Relaxed structures from a DFT study of these cases:
- W on Zn's site with added H near the interface of amorphous Al2O3 on amorphous InGaZn4O7
- W on Zn's site near the interface of amorphous Al2O3 on amorphous InGaZn4O7

They can include metastable forms and reference structures, such as a clean host or a free molecule. Learned potentials proposed many of the starting structures, and made any amorphous part.

A periodic cell (Al52Ga11In11O155WZn43, charge -1, net moment 1 μB), relaxed in HSE06:
273
Lattice="11 0 0 0 11 0 0 0 25.5228" pbc="T T T"
Al 3.633 1.356 0.01
Zn 3.567 4.394 0.05
Zn 0.559 1.339 0.202
O 5.51 3.877 0.156
O 8.573 7.766 0.173
Al 10.7 4.579 0.327
Zn 2.22 7.011 0.409
Zn 10.521 7.907 0.441
Zn 5.095 8.646 0.376
Ga 6.651 0.506 0.504
O 7.021 9.739 0.566
In 7.585 5.823 0.678
O 3.21 8.869 0.774
Zn 8.611 2.306 1.426
O 2.989 5.616 1.416
O 6.007 7.208 1.414
O 3.943 1.865 1.668
O 10.415 1.541 1.803
O 7.738 3.991 2.04
O 6.865 1.37 2.101
O 10.865 4.464 2.103
O 0.872 7.596 2.065
In 7.736 8.449 2.115
In 5.691 3.196 2.27
Zn 4.457 6.52 2.377
O 8.659 6.579 2.54
Zn 1.357 5.677 2.574
Zn 2.352 8.911 2.626
Zn 10.7 10.886 2.796
O 9.518 9.34 2.949
Ga 3.029 0.961 3.019
O 1.659 10.691 2.968
Zn 0.307 2.779 3.15
O 4.834 4.867 3.305
Zn 10.468 7.663 3.501
In 8.894 4.808 3.639
O 3.773 7.907 3.609
O 6.94 9.582 3.63
O 4.39 0.001 3.785
Zn 6.301 0.645 3.845
O 2.151 2.44 3.768
O 5.518 2.526 4.353
O 1.916 5.46 4.448
Zn 5.25 8.961 4.416
Ga 8.619 9.995 4.604
O 10.146 3.358 4.672
In 3.388 3.852 4.659
O 10.235 0.148 4.766
Zn 5.713 5.726 4.82
O 0.895 8.361 4.81
O 9.913 6.306 5.019
Zn 2.576 7.295 5.06
Zn 0.942 10.295 5.241
O 7.533 5.014 5.271
O 7.644 0.418 5.354
O 6.306 7.38 5.537
Zn 4.229 0.514 5.657
In 0.332 4.806 5.736
O 8.87 8.63 5.825
Zn 9.373 1.592 5.876
Ga 8.074 6.846 5.902
O 2.384 0.237 6.145
O 4.627 4.643 6.082
In 6.403 3.233 6.18
O 5.011 9.757 6.178
In 10.715 7.903 6.544
O 1.803 3.584 6.632
O 3.201 7.725 6.835
Zn 6.572 10.814 6.888
O 5.327 1.465 6.984
Zn 1.464 1.662 6.973
O 8.137 2.465 7.141
Zn 5.268 8.128 7.187
O 0.508 6.152 7.429
O 0.708 9.483 7.369
Zn 2.768 9.612 7.37
O 10.64 1.486 7.535
O 8.653 6.841 7.728
Zn 4.659 5.139 7.96
O 6.206 4.036 8.225
Zn 2.275 6.779 8.217
O 6.677 9.668 8.439
Zn 4.177 1.172 8.512
Zn 9.662 2.865 8.53
Ga 1.949 3.821 8.495
O 5.578 6.782 8.515
Zn 10.917 10.808 8.517
O 2.483 2.075 8.806
Zn 6.974 2.352 8.786
Zn 7.273 5.596 8.869
O 3.773 10.298 8.906
Zn 10.208 5.693 8.955
In 8.216 8.473 9.043
O 3.08 5.116 9.073
O 0.385 3.968 9.425
O 8.759 4.438 9.39
O 9.413 10.068 9.618
O 5.624 1.388 9.867
O 2.353 7.643 9.888
O 8.531 2.013 10.089
Zn 5.656 10.266 10.089
O 1.039 10.899 10.1
O 10.453 7.043 10.32
O 7.494 7.101 10.419
Zn 5.464 7.348 10.351
In 2.744 9.566 10.608
Ga 8.531 0.321 10.77
In 1.967 1.645 10.842
Ga 1.088 7.178 11.11
Ga 8.395 3.613 11.165
Zn 3.451 5.093 11.188
O 4.698 8.91 11.248
Ga 5.28 2.512 11.262
O 3.557 3.155 11.284
Zn 10.718 9.842 11.259
O 6.575 3.844 11.391
Zn 0.347 4.371 11.382
O 7.117 10.431 11.392
Zn 8.955 6.96 11.727
O 4.903 6.193 11.847
O 2.961 0.176 11.917
O 9.549 4.891 11.878
O 1.154 8.769 12.005
O 9.787 0.322 12.102
O 0.675 2.622 12.137
O 1.699 5.688 12.103
O 9.371 8.665 12.644
Zn 6.441 5.37 12.702
O 5.159 1.461 12.85
O 8.528 2.586 13.013
Zn 4.716 7.864 12.961
Zn 7.738 9.639 13.027
Ga 10.208 1.819 13.052
Al 3.802 0.394 13.372
O 8.014 6.264 13.625
Zn 0.021 8.647 13.657
Zn 9.656 5.262 13.808
O 3.023 7.474 13.909
Al 2.016 5.987 14.016
Zn 1.566 2.797 14.142
W 4.758 2.95 14.139
O 6.372 8.427 14.102
O 0.248 6.771 14.195
Ga 7.208 2.204 14.323
O 2.952 4.374 14.261
O 5.845 4.602 14.345
O 0.226 1.29 14.425
O 3.199 1.675 14.372
O 4.183 9.966 14.381
O 10.827 3.969 14.463
O 7.249 10.775 14.659
O 1.283 9.661 14.828
Al 7.596 7.383 14.951
Al 2.852 8.852 14.977
Al 5.794 9.858 15.262
Al 0.429 0.041 15.567
O 9.046 7.915 15.84
O 8.155 1.875 15.931
O 1.723 5.868 15.919
Al 0.196 6.789 15.987
O 9.797 10.437 16.003
Al 8.211 0.165 16.087
O 4.661 3.286 16.148
Al 5.93 4.996 16.067
O 4.332 5.784 16.146
Al 10.97 4.001 16.184
Al 3.014 4.489 16.167
O 1.625 3.266 16.308
O 6.838 6.526 16.275
O 5.378 0.232 16.58
O 10.12 5.572 16.644
O 3.167 8.375 16.627
O 6.277 8.956 16.719
O 7.456 4.252 16.899
Al 9.785 8.982 16.994
O 0.99 0.565 17.067
O 0.38 8.213 17.061
Al 4.933 1.832 17.163
O 10.027 3.09 17.294
Al 8.13 2.681 17.522
Al 1.687 2.024 17.557
Al 8.592 5.437 17.568
Al 3.573 6.513 17.552
Al 6.449 7.532 17.835
O 7.773 10.899 17.788
Al 1.938 8.668 17.866
O 3.364 1.573 17.967
O 3.106 4.75 17.986
Al 6.093 10.271 18.001
O 6.268 2.423 18.214
O 5.073 6.616 18.532
O 7.803 6.643 18.605
O 2.422 7.213 18.673
O 9.569 9.431 18.698
O 2.264 10.055 18.861
O 8.921 1.885 18.996
O 1.184 2.933 18.987
Al 10.286 3.12 19.112
O 9.136 4.569 19.12
O 6.025 8.863 19.122
Al 8.987 0.134 19.238
O 5.136 0.185 19.339
Al 3.371 0.37 19.272
Al 2.551 4.186 19.542
Al 5.8 3.117 19.744
O 4.005 3.116 20.131
O 6.483 4.714 20.093
O 1.151 5.308 20.082
Al 5.222 5.94 20.148
Al 10.05 8.506 20.095
Al 8.196 5.65 20.179
O 0.774 8.431 20.179
O 10.716 0.263 20.288
Al 2.042 6.968 20.372
Al 1.218 10.166 20.448
O 9.387 6.993 20.491
Al 5.076 8.644 20.596
O 7.813 10.847 20.571
O 3.592 5.58 20.663
O 2.49 0.427 20.811
Al 6.157 0.355 20.884
O 10.548 3.054 20.946
O 3.353 8.327 20.999
O 5.969 2.083 21.164
O 5.893 7.171 21.23
Al 0.583 4.386 21.438
Al 10.773 1.451 21.672
O 9.544 9.195 21.658
O 5.33 10 21.661
Al 4.322 2.629 21.862
O 2.197 3.783 22.032
O 8.379 5.571 22.04
O 1.857 6.646 22.156
Al 9.053 7.309 22.21
Al 8.451 10.509 22.238
O 0.977 10.088 22.383
O 9.268 1.153 22.539
Al 3.299 5.332 22.528
Al 2.377 0.333 22.604
O 4 1.15 22.773
O 4.74 4.088 22.819
Al 3.011 8.066 22.769
O 1.097 1.638 22.913
O 6.87 0.329 22.985
O 10.788 4.834 22.963
O 7.66 7.944 23.028
Al 6.003 7.222 23.114
O 4.238 6.817 23.178
O 10.466 7.506 23.279
O 7.568 3.391 23.396
Al 8.961 4.6 23.351
Al 10.646 9.316 23.388
Al 5.093 10.562 23.387
O 3.29 9.842 23.478
Al 7.918 1.674 23.551
Al 0.842 6.362 23.67
Al 1.664 3.271 23.764
O 8.994 9.961 23.9
Al 6.055 4.222 24.017
O 2.284 5.089 24.083
O 5.771 8.871 24.09
O 6.562 5.879 24.224
O 1.964 7.87 24.228
Al 7.726 8.903 24.564
O 3.044 2.747 24.729
Al 2.136 9.578 24.998
O 5.063 0.411 25.071
O 0.411 3.164 25.08
O 9.087 4.741 25.123
O 0.318 9.535 25.09
O 8.015 1.484 25.268
O 2.183 0.342 25.417
O 0.349 6.15 25.416

A periodic cell (Al52Ga11In11O155WZn43), relaxed in HSE06:
273
Lattice="11 0 0 0 11 0 0 0 25.5228" pbc="T T T"
Al 3.634 1.361 0.031
Zn 3.582 4.407 0.042
Zn 0.559 1.344 0.188
O 5.53 3.903 0.168
O 8.567 7.765 0.171
Al 10.705 4.59 0.33
Zn 2.236 7.004 0.383
Zn 10.523 7.916 0.412
Zn 5.097 8.648 0.37
Ga 6.655 0.511 0.506
O 7.016 9.743 0.568
In 7.583 5.83 0.664
O 3.213 8.863 0.774
Zn 8.613 2.315 1.419
O 2.993 5.623 1.418
O 6.013 7.206 1.419
O 3.952 1.876 1.688
O 10.421 1.558 1.812
O 6.87 1.376 2.107
O 7.753 4 2.054
O 10.866 4.481 2.11
O 0.869 7.608 2.066
In 7.736 8.457 2.104
In 5.702 3.204 2.266
Zn 4.456 6.53 2.372
Zn 1.358 5.702 2.558
O 8.671 6.598 2.553
Zn 2.349 8.92 2.608
Zn 10.697 10.895 2.787
O 9.513 9.358 2.935
Ga 3.028 0.965 3.026
O 1.654 10.697 2.993
Zn 0.309 2.795 3.143
O 4.831 4.874 3.303
Zn 10.45 7.67 3.484
In 8.897 4.827 3.644
O 3.769 7.916 3.605
O 6.931 9.584 3.621
O 4.38 0.013 3.807
O 2.152 2.45 3.774
Zn 6.283 0.655 3.851
O 5.529 2.546 4.345
O 1.923 5.465 4.434
Zn 5.261 8.943 4.42
In 3.39 3.859 4.64
Ga 8.605 9.999 4.585
O 10.155 3.381 4.665
O 10.221 0.154 4.761
Zn 5.703 5.713 4.826
O 0.868 8.351 4.811
O 9.921 6.289 5.019
Zn 2.564 7.318 5.046
Zn 0.923 10.283 5.225
O 7.531 5.025 5.277
O 7.636 0.415 5.356
O 6.277 7.366 5.546
Zn 4.2 0.456 5.689
In 0.34 4.819 5.713
O 8.855 8.607 5.771
Zn 9.348 1.562 5.901
Ga 8.044 6.851 5.91
O 4.607 4.628 6.084
O 2.35 0.211 6.156
In 6.382 3.223 6.189
O 5.043 9.741 6.176
In 10.68 7.887 6.537
O 1.758 3.579 6.615
O 3.171 7.747 6.823
Zn 6.572 10.806 6.898
O 5.31 1.454 6.969
Zn 1.437 1.651 6.966
O 8.124 2.475 7.139
Zn 5.233 8.129 7.207
O 0.479 6.138 7.411
O 0.646 9.473 7.369
Zn 2.685 9.601 7.426
O 10.611 1.481 7.537
O 8.651 6.873 7.728
Zn 4.636 5.122 7.977
O 6.189 4.034 8.228
Zn 2.259 6.768 8.192
Zn 4.163 1.171 8.508
Ga 1.933 3.816 8.485
O 5.556 6.776 8.523
O 6.693 9.669 8.453
Zn 10.89 10.807 8.527
Zn 9.651 2.861 8.553
O 2.45 2.059 8.747
Zn 6.969 2.353 8.794
Zn 7.252 5.604 8.877
Zn 10.176 5.685 8.947
O 3.765 10.296 8.898
O 3.036 5.135 9.03
In 8.226 8.485 9.098
O 0.35 3.959 9.396
O 8.722 4.438 9.402
O 9.421 10.079 9.657
O 2.312 7.711 9.823
O 5.613 1.385 9.854
O 8.519 2.014 10.091
Zn 5.685 10.283 10.098
O 1.052 10.9 10.081
O 10.422 7.052 10.29
O 7.474 7.095 10.432
Zn 5.442 7.331 10.365
In 2.757 9.586 10.624
Ga 8.57 0.348 10.833
In 1.944 1.65 10.809
O 3.511 3.149 11.102
Ga 1.073 7.208 11.051
Ga 5.216 2.511 11.244
Ga 8.37 3.589 11.196
O 4.709 8.919 11.246
Zn 3.432 5.05 11.344
Zn 10.749 9.878 11.291
Zn 0.328 4.401 11.361
O 7.149 10.431 11.404
O 6.544 3.809 11.477
Zn 8.953 6.944 11.731
O 2.942 0.207 11.938
O 9.522 4.889 11.883
O 4.901 6.19 11.897
O 1.158 8.766 12.003
O 9.862 0.367 12.127
O 0.724 2.675 12.124
O 1.671 5.734 12.053
Zn 6.437 5.372 12.737
O 9.382 8.646 12.651
O 5.231 1.418 12.789
O 8.554 2.509 12.96
Zn 4.724 7.9 12.973
Zn 7.747 9.604 13.022
Ga 10.292 1.895 13.101
Al 3.861 0.401 13.348
O 7.981 6.259 13.635
Zn 0.032 8.611 13.665
Zn 9.634 5.25 13.824
O 3.02 7.512 13.883
Al 1.996 6.046 14.017
Zn 1.676 2.807 14.121
O 6.398 8.456 14.108
W 5.011 2.845 14.206
O 2.804 4.446 14.216
O 0.22 6.711 14.204
Ga 7.322 1.984 14.284
O 0.397 1.252 14.369
O 3.393 1.724 14.387
O 10.645 3.8 14.434
O 5.942 4.446 14.415
O 4.205 9.972 14.368
O 7.278 10.823 14.649
O 1.279 9.622 14.849
Al 7.609 7.393 14.97
Al 2.868 8.862 14.984
Al 5.81 9.875 15.274
Al 0.45 0.029 15.561
O 9.084 7.884 15.846
O 8.204 1.848 15.943
O 1.787 5.988 15.953
Al 0.2 6.77 16.015
O 9.811 10.416 15.993
Al 8.232 0.141 16.128
Al 10.878 3.895 16.142
Al 2.993 4.502 16.107
Al 5.931 4.989 16.136
O 4.344 5.78 16.085
O 4.548 3.295 16.155
O 1.573 3.286 16.276
O 6.822 6.523 16.255
O 5.369 0.198 16.59
O 10.132 5.511 16.612
O 3.208 8.404 16.632
O 6.388 8.974 16.705
O 7.45 4.245 16.948
Al 9.805 8.969 17.006
O 0.974 0.588 17.06
Al 4.904 1.826 17.112
O 0.389 8.198 17.087
O 9.984 3.054 17.329
Al 1.682 2.046 17.543
Al 8.099 2.645 17.543
Al 3.554 6.508 17.494
Al 8.632 5.401 17.596
Al 6.461 7.522 17.82
O 7.774 10.929 17.819
O 3.353 1.566 17.949
O 3.092 4.755 17.944
Al 1.958 8.666 17.867
Al 6.1 10.271 18.014
O 6.238 2.407 18.182
O 5.085 6.571 18.473
O 7.822 6.636 18.584
O 2.457 7.22 18.674
O 9.566 9.44 18.7
O 2.256 10.062 18.855
O 1.177 2.945 18.975
O 8.883 1.901 19.055
Al 10.278 3.113 19.137
O 5.988 8.841 19.096
O 9.176 4.589 19.154
Al 8.989 0.145 19.269
O 5.131 0.175 19.347
Al 3.368 0.375 19.262
Al 2.548 4.199 19.501
Al 5.789 3.115 19.721
O 3.996 3.13 20.113
O 6.487 4.711 20.076
O 1.164 5.309 20.084
Al 5.224 5.941 20.113
Al 10.053 8.517 20.1
Al 8.196 5.658 20.185
O 0.776 8.429 20.178
O 10.712 0.267 20.29
Al 2.055 6.97 20.367
Al 1.221 10.167 20.441
O 9.365 7.016 20.495
Al 5.067 8.653 20.594
O 7.801 10.832 20.584
O 3.599 5.593 20.655
O 2.486 0.439 20.802
Al 6.148 0.362 20.89
O 10.569 3.046 20.964
O 3.346 8.344 21.003
O 5.957 2.091 21.151
O 5.888 7.172 21.21
Al 0.605 4.381 21.441
Al 10.78 1.443 21.688
O 9.559 9.208 21.671
O 5.332 10 21.669
Al 4.308 2.646 21.849
O 2.217 3.779 22.049
O 8.386 5.576 22.047
O 1.861 6.647 22.156
Al 9.053 7.315 22.215
Al 8.443 10.506 22.248
O 0.982 10.097 22.378
O 9.27 1.149 22.546
Al 3.309 5.343 22.522
Al 2.385 0.34 22.593
O 4.002 1.162 22.769
O 4.745 4.096 22.821
Al 3.009 8.077 22.767
O 1.104 1.635 22.938
O 6.865 0.341 22.995
O 10.803 4.835 22.967
O 7.655 7.959 23.017
Al 6.001 7.23 23.099
O 4.239 6.832 23.176
Al 8.975 4.601 23.349
O 10.463 7.51 23.289
O 7.577 3.397 23.403
Al 10.645 9.326 23.378
Al 5.092 10.577 23.39
O 3.288 9.86 23.489
Al 7.921 1.679 23.554
Al 0.844 6.366 23.664
Al 1.675 3.277 23.774
O 8.989 9.963 23.91
Al 6.064 4.231 24.01
O 2.297 5.101 24.092
O 5.773 8.878 24.092
O 6.562 5.891 24.221
O 1.959 7.884 24.224
Al 7.718 8.907 24.559
O 3.05 2.752 24.75
Al 2.137 9.589 25.001
O 5.063 0.422 25.082
O 0.417 3.173 25.093
O 9.09 4.746 25.128
O 0.318 9.553 25.087
O 8.02 1.49 25.274
O 0.356 6.158 25.418
O 2.188 0.342 25.474

A periodic cell (Al52Ga11In11O155WZn43, net moment 2 μB), relaxed in HSE06:
273
Lattice="11 0 0 0 11 0 0 0 25.5228" pbc="T T T"
Al 3.637 1.359 0.025
Zn 3.576 4.4 0.045
Zn 0.56 1.338 0.186
O 5.524 3.891 0.169
O 8.575 7.768 0.176
Al 10.705 4.587 0.331
Zn 2.241 7 0.385
Zn 10.529 7.916 0.421
Zn 5.101 8.652 0.369
Ga 6.66 0.511 0.502
O 7.023 9.744 0.566
In 7.59 5.834 0.669
O 3.217 8.861 0.778
Zn 8.62 2.315 1.418
O 2.994 5.618 1.422
O 6.016 7.21 1.419
O 3.951 1.876 1.683
O 10.426 1.556 1.814
O 6.874 1.375 2.105
O 7.76 3.997 2.056
O 10.866 4.478 2.114
O 0.87 7.605 2.074
In 7.741 8.458 2.104
In 5.708 3.201 2.259
Zn 4.46 6.531 2.367
Zn 1.358 5.701 2.562
O 8.671 6.598 2.558
Zn 2.353 8.915 2.612
Zn 10.701 10.894 2.787
O 9.517 9.358 2.936
Ga 3.029 0.962 3.019
O 1.657 10.693 2.995
Zn 0.316 2.791 3.145
O 4.846 4.875 3.294
Zn 10.456 7.674 3.496
In 8.911 4.823 3.642
O 3.771 7.909 3.609
O 6.932 9.584 3.619
O 4.381 0.009 3.8
Zn 6.284 0.647 3.842
O 2.157 2.446 3.774
O 5.518 2.544 4.343
O 1.932 5.455 4.436
Zn 5.26 8.943 4.416
In 3.41 3.853 4.621
Ga 8.607 10 4.583
O 10.166 3.377 4.671
O 10.224 0.153 4.765
Zn 5.714 5.718 4.818
O 0.877 8.348 4.822
O 9.936 6.282 5.021
Zn 2.571 7.308 5.054
Zn 0.925 10.28 5.231
O 7.539 5.022 5.271
O 7.634 0.414 5.35
O 6.29 7.37 5.542
Zn 4.202 0.469 5.677
In 0.354 4.812 5.72
O 8.868 8.603 5.759
Zn 9.359 1.563 5.897
Ga 8.056 6.848 5.903
O 4.612 4.634 6.071
O 2.354 0.214 6.158
In 6.39 3.221 6.181
O 5.026 9.743 6.17
O 1.77 3.575 6.634
In 10.685 7.88 6.55
O 3.181 7.729 6.833
Zn 6.565 10.811 6.89
O 5.306 1.456 6.969
Zn 1.453 1.649 6.984
O 8.127 2.462 7.133
Zn 5.253 8.137 7.205
O 0.501 6.131 7.419
O 0.662 9.465 7.376
Zn 2.708 9.595 7.403
O 10.625 1.482 7.539
O 8.679 6.881 7.715
Zn 4.652 5.135 7.954
O 6.201 4.038 8.206
Zn 2.265 6.768 8.211
O 6.675 9.658 8.435
Zn 4.172 1.162 8.515
Zn 9.66 2.857 8.546
Ga 1.941 3.813 8.495
O 5.575 6.775 8.509
Zn 10.904 10.805 8.528
O 2.473 2.066 8.79
Zn 6.972 2.366 8.795
Zn 7.264 5.595 8.884
O 3.761 10.287 8.895
Zn 10.204 5.689 8.967
O 3.07 5.114 9.052
In 8.216 8.479 9.075
O 0.373 3.965 9.416
O 8.751 4.438 9.374
O 9.406 10.077 9.623
O 5.621 1.386 9.858
O 2.332 7.651 9.869
O 8.523 2.017 10.087
Zn 5.658 10.265 10.092
O 1.04 10.897 10.095
O 10.439 7.054 10.31
Zn 5.455 7.339 10.349
O 7.489 7.086 10.414
In 2.744 9.562 10.614
Ga 8.531 0.331 10.785
In 1.963 1.641 10.842
Ga 1.076 7.184 11.102
O 3.547 3.152 11.237
Ga 8.388 3.609 11.178
Zn 3.445 5.087 11.207
O 4.699 8.905 11.238
Ga 5.271 2.513 11.257
Zn 10.719 9.858 11.279
O 6.566 3.851 11.369
Zn 0.346 4.37 11.385
O 7.123 10.419 11.386
Zn 8.948 6.96 11.738
O 4.898 6.192 11.846
O 2.969 0.177 11.908
O 9.545 4.891 11.867
O 1.155 8.77 12.002
O 9.795 0.347 12.103
O 0.679 2.627 12.131
O 1.693 5.692 12.085
O 9.376 8.676 12.63
Zn 6.434 5.366 12.705
O 5.16 1.462 12.838
O 8.516 2.583 13.001
Zn 4.72 7.867 12.966
Zn 7.739 9.639 13.034
Ga 10.212 1.845 13.07
Al 3.806 0.39 13.368
O 8.012 6.269 13.611
Zn 0.02 8.64 13.661
Zn 9.654 5.26 13.807
O 3.021 7.476 13.899
Al 2.015 5.991 14.012
W 4.772 2.942 14.144
O 6.379 8.431 14.098
Zn 1.577 2.79 14.151
O 2.943 4.375 14.248
O 0.237 6.756 14.178
Ga 7.21 2.183 14.328
O 5.851 4.593 14.347
O 0.247 1.274 14.411
O 3.214 1.672 14.371
O 4.187 9.961 14.374
O 10.788 3.925 14.45
O 7.25 10.785 14.654
O 1.281 9.649 14.828
Al 7.6 7.381 14.951
Al 2.854 8.847 14.978
Al 5.796 9.861 15.264
Al 0.431 0.034 15.566
O 9.064 7.905 15.827
O 8.16 1.873 15.93
O 1.715 5.871 15.902
Al 0.183 6.786 15.978
O 9.796 10.43 15.999
Al 8.213 0.163 16.091
O 4.665 3.286 16.149
Al 5.929 4.992 16.073
O 4.329 5.784 16.137
Al 10.952 3.983 16.172
Al 3.006 4.495 16.159
O 1.617 3.267 16.297
O 6.838 6.524 16.269
O 5.379 0.231 16.578
O 10.114 5.558 16.626
O 3.172 8.372 16.627
O 6.299 8.958 16.714
O 7.454 4.248 16.905
Al 9.788 8.976 16.994
O 0.989 0.566 17.064
O 0.381 8.204 17.061
Al 4.932 1.831 17.167
O 10.022 3.081 17.298
Al 8.127 2.675 17.528
Al 1.684 2.026 17.553
Al 8.597 5.429 17.571
Al 3.581 6.514 17.551
Al 6.456 7.53 17.833
O 7.774 10.907 17.792
Al 1.939 8.662 17.866
O 3.361 1.576 17.964
O 3.101 4.753 17.976
Al 6.096 10.271 17.999
O 6.268 2.421 18.218
O 5.084 6.605 18.526
O 7.813 6.643 18.601
O 2.433 7.213 18.677
O 9.569 9.431 18.697
O 2.263 10.053 18.859
O 8.919 1.887 19.008
O 1.185 2.936 18.983
Al 10.288 3.118 19.116
O 9.146 4.572 19.124
O 6.018 8.861 19.117
Al 8.989 0.135 19.242
O 5.134 0.186 19.333
Al 3.368 0.37 19.265
Al 2.551 4.187 19.532
Al 5.803 3.123 19.747
O 4.007 3.126 20.131
O 6.491 4.718 20.1
O 1.16 5.306 20.088
Al 5.228 5.944 20.149
Al 10.052 8.508 20.096
Al 8.203 5.651 20.18
O 0.776 8.428 20.18
O 10.718 0.262 20.291
Al 2.047 6.969 20.374
Al 1.221 10.164 20.444
O 9.386 6.997 20.496
Al 5.076 8.652 20.598
O 7.812 10.847 20.575
O 3.598 5.588 20.669
O 2.491 0.432 20.807
Al 6.154 0.359 20.87
O 10.557 3.051 20.953
O 3.353 8.336 21.005
O 5.966 2.084 21.167
O 5.892 7.178 21.233
Al 0.593 4.382 21.443
Al 10.777 1.448 21.676
O 9.549 9.197 21.664
O 5.331 10.01 21.662
Al 4.319 2.636 21.862
O 2.206 3.781 22.048
O 8.386 5.572 22.047
O 1.86 6.647 22.162
Al 9.056 7.311 22.214
Al 8.451 10.511 22.241
O 0.985 10.088 22.382
O 9.271 1.153 22.543
Al 3.304 5.339 22.53
Al 2.383 0.335 22.596
O 4 1.158 22.78
O 4.743 4.091 22.83
Al 3.012 8.073 22.77
O 1.1 1.633 22.931
O 6.874 0.331 23.003
O 10.799 4.831 22.973
O 7.662 7.945 23.031
Al 6.003 7.228 23.113
O 4.239 6.826 23.188
O 10.465 7.508 23.29
O 7.575 3.394 23.408
Al 8.971 4.6 23.353
Al 10.649 9.322 23.382
Al 5.097 10.576 23.388
O 3.292 9.854 23.491
Al 7.924 1.676 23.554
Al 0.843 6.365 23.669
Al 1.668 3.274 23.771
O 8.998 9.963 23.905
Al 6.063 4.227 24.018
O 2.292 5.096 24.095
O 5.775 8.878 24.091
O 6.562 5.885 24.233
O 1.961 7.881 24.229
Al 7.728 8.909 24.559
O 3.042 2.749 24.748
Al 2.141 9.585 25.002
O 5.067 0.42 25.083
O 0.414 3.168 25.094
O 9.091 4.746 25.132
O 0.322 9.55 25.092
O 8.028 1.489 25.275
O 0.357 6.156 25.424
O 2.19 0.339 25.471
